Simulation summary

Task: estimate the DFT-r2SCAN result for Th₃MnSb₄N₂ (space group P4mm).
Answer: net magnetic moment μ 0.00 Bohr magnetons per atom

Task: estimate the DFT-r2SCAN result for NaMn₃O₆ (space group P1).
Answer: ΔHf -2.02 eV atom⁻¹

Q: What does DFT-r2SCAN give for CoF₄ (space group P2₁/c) (remark: the magnetic order is undecided)?
A: The maximum atomic magnetic moment μ_max is 2.16 μ_B, the Js is 0.00 T and the energy advantage of parallel spin alignment over the best alternative arrangement is -1 meV per magnetic atom.

Task: estimate the DFT-HSE06 result for Cu₂GaBS₄ (space group I-42m).
Answer: computed direct gap Eg^dir 1.91 eV, ρ 4.24 g/cm^3 and decomposition energy ΔEd (compound minus competing phases) 44 meV per atom